{"compound": "elementary step MoO(OH)Cl2* + H* → MoOCl2* + H2O* on Mo(111)", "method": "RPBE//rev-vdW-DF2", "remark": "the saddle is only one stage's, and another may be higher; DFT didn't follow the whole path", "reaction barrier referenced to the separately adsorbed reactants [eV]": 1.67}
{"compound": "the reaction Ru(Me-amd)* + H* → Ru* + HMe-amd* on Ru(0001)", "system": "HMe-amd: N,N'-dimethylacetamidine, Me-amd: N,N'-dimethylacetamidinate", "method": "optB88-vdW//rev-vdW-DF2", "remark": "the same calculation in rev-vdW-DF2 missed its lab check; the saddle is only one stage's, and another may be higher; DFT didn't follow the whole path", "reaction barrier referenced to the separately adsorbed reactants [eV]": 1.20}
{"compound": "reaction Rh(cod)(Cp)* + O* → Rh(cyclo[CCHCHCHCH])(cod)* + OH* on Rh(111)", "system": "cod: 1,5-cyclooctadiene", "method": "r²SCAN+rVV10//rev-vdW-DF2", "remark": "the same calculation in rev-vdW-DF2 missed its lab check; the slab's lower magnetic state isn't used", "reaction barrier referenced to the separately adsorbed reactants [eV]": 1.23}
{"compound": "elementary step Ir(CH2CHCH2)(CO)3* + O* → Ir(CH2CCH2)(CO)3* + OH* on Ir(111)", "method": "RPBE//rev-vdW-DF2", "remark": "a bond is so stretched that an adsorbate may be little more than its pieces; a ligand is bound by another atom than usual; the barrier may be far too high, as the path may not begin at the reactant's lowest pose", "reaction barrier referenced to the separately adsorbed reactants [eV]": 1.70}